DFT results

crystal	method	remark	result
cubic CoSi₂(111)/zircon-type HfSiO₄(101) interface	r2SCAN+rVV10	this method failed a lab check: work of separation	work of separation 1.16 J/m²
Rh(001) on Si3N4(0001) (α-silicon nitride structure)	r2SCAN+rVV10	-	spacing 1.27 Å
cubic LuS(100)/cubic MnS(100) interface	r2SCAN+rVV10	this method failed a lab check: work of separation	work of separation 1.35 J/m²
orthorhombic Ag₃Sn(001)/cubic RhSi(100) interface	r2SCAN+rVV10	-	work of separation 1.86 J/m²; shortest distance across 2.59 Å; contact potential -0.21 eV